First-principles data

a parallel bilayer of MgBr2 in AbC CaB stacking, sites lettered from the bottom, anions in capitals
functional: optB86b-vdW
remark: not checked against measurements; sensitive to the choice of valence shells
relative stacking energy (AbC AbC taken as zero): 56.53 meV per unit cell
perpendicular distance between facing atomic planes of neighbouring layers: 3.811 angstrom